{"formula": "trirutile Fe2TeO6", "case": "(001) surface, 9.0 Å slab", "xc": "PBE", "remark": "not the ground state", "ionization potential (IP) [eV]": 5.57}
{"formula": "4H-SnS2", "case": "ultrathin sheet, 3 ML", "xc": "HSE06", "ionization potential (IP) [eV]": 7.25, "expt.": "SnS2 (P-3m1): ionisation energy = 6.44 eV (single crystal, 300 K, slight surface contamination, possible band bending, XPS)"}
{"formula": "MgSr2H6", "sg": "No. 164", "case": "(10-10) surface, 18.7 Å slab", "xc": "PBE+D3(BJ)", "ionization potential (IP) [eV]": 2.86}
{"formula": "Al2B2N3P", "sg": "No. 8", "case": "(010) surface, 5.4 Å slab", "xc": "r2SCAN", "ionization potential (IP) [eV]": 5.06}
{"formula": "ordered Cd0.5Zn0.5Te", "sg": "No. 156", "case": "(11-20) surface, 4.4 Å slab", "xc": "PBE+D4", "ionization potential (IP) [eV]": 5.60}
{"formula": "ferroelectric TaLiO3", "sg": "No. 161", "case": "(11-20) surface, 7.7 Å slab", "xc": "PBEsol", "ionization potential (IP) [eV]": 7.02}
{"formula": "Au2K2GeSe4", "case": "thin film exposing the (010) face, slab thickness of about 10 Å, indexed in the ordered cell, Se atoms nearest the surface replaced with S", "xc": "PBE", "ionization potential (IP) [eV]": 5.12}
{"formula": "HfZrO4", "sg": "P21/c", "case": "(001) surface, 10.8 Å film", "xc": "PBE0@PBE", "ionization potential (IP) [eV]": 8.12}
{"formula": "Sn2ZrS6", "case": "neutral S vacancy defect (next to 2 Sn and 1 Zr) in a sheet, 27-site supercell", "xc": "PBEsol", "ionization potential (IP) [eV]": 5.99}
{"formula": "ordered In0.5Ga0.5As0.75Sb0.25", "sg": "No. 8", "case": "(010) surface, 6.3 Å slab", "xc": "PBEsol", "ionization potential (IP) [eV]": 4.87}
{"formula": "cubic AlP", "case": "(110) surface, 15.6 Å slab", "xc": "HSE06@PBE", "ionization potential (IP) [eV]": 6.19}
{"formula": "beta-GaLiO2", "case": "(100) surface, 8.1 Å slab", "xc": "PBEsol", "ionization potential (IP) [eV]": 5.75}
{"formula": "ilmenite NbNaO3", "case": "(10-11) surface, 4.5 Å slab", "xc": "r2SCAN", "ionization potential (IP) [eV]": 6.81}
{"formula": "ordered Cd0.5Zn0.5Se", "sg": "No. 8", "case": "(010) surface, 4.1 Å slab", "xc": "PBE0@PBE", "ionization potential (IP) [eV]": 6.98}
{"formula": "HfWO4", "sg": "No. 31", "case": "(100) surface, 6.1 Å slab", "xc": "r2SCAN", "ionization potential (IP) [eV]": 3.66}
{"formula": "TaIrTe4", "case": "sheet", "xc": "HSE06", "ionization potential (IP) [eV]": 4.62}
{"formula": "tetragonal GeS2", "sg": "No. 122", "case": "(110) surface, 11.8 Å slab", "xc": "PBEsol", "ionization potential (IP) [eV]": 6.63}
{"formula": "CaCl2", "sg": "No. 166", "case": "ultrathin sheet, 2 ML", "xc": "HSE06@PBE", "ionization potential (IP) [eV]": 9.01}
{"formula": "alpha-quartz BeF2", "case": "(0001) surface, 8.7 Å slab", "xc": "r2SCAN", "ionization potential (IP) [eV]": 10.17}
{"formula": "beta-GaTe", "case": "ultrathin sheet, 2 ML", "xc": "PBE+D3(BJ)", "ionization potential (IP) [eV]": 4.88, "expt.": "GaTe (C2/m): ionisation energy = 4.95 eV"}
{"formula": "rock-salt LiCl", "sg": "Fm-3m", "case": "(110) surface, 12.6 Å film", "xc": "HSE06@PBE", "ionization potential (IP) [eV]": 7.65}
{"formula": "BN", "sg": "No. 187", "case": "ultrathin sheet, 3 ML", "xc": "LDA", "ionization potential (IP) [eV]": 6.04}
{"formula": "NaGeNO", "sg": "No. 29", "case": "(100) surface, 8.4 Å slab", "xc": "PBEsol", "ionization potential (IP) [eV]": 5.53}
{"formula": "ordered Sn0.5Ge0.5O2", "sg": "No. 65", "case": "(100) surface, 9.7 Å slab", "xc": "PBEsol", "ionization potential (IP) [eV]": 7.77}